Calculated properties

wurtzite AlN (space group P63mc), Zr on Al's site next to interstitial H, charge +1, spin 1/2, about Cs symmetry, nucleus: N with 4 Al at 1.90 to 1.92 Å and 1 H at 2.04 Å, 2.04 Å from the atom with the most spin, mean of 2 alike; HSE06 (remark: this charge is never the stable one); ¹⁴N A-tensor eigenvalue of smallest magnitude 8.89 MHz; principal component of A(¹⁴N) with the second-largest magnitude 8.93 MHz; A(¹⁴N) principal value (largest in magnitude) 22.5 MHz; part of the ¹⁴N hyperfine constant a_iso due to core-electron spin polarization -4.19 MHz
wurtzite GaN (space group P63mc), B on Ga's site next to Fe on Ga's site, charge 0, spin 5/2, about C1 symmetry, nucleus: N with 3 Ga at 1.95 Å and 1 Fe at 1.96 Å, 1.96 Å from the atom with the most spin; HSE06; ¹⁴N A-tensor eigenvalue of smallest magnitude 4.20 MHz; principal component of A(¹⁴N) with the second-largest magnitude 4.30 MHz; A(¹⁴N) principal value (largest in magnitude) 7.32 MHz; part of the ¹⁴N hyperfine constant a_iso due to core-electron spin polarization -1.60 MHz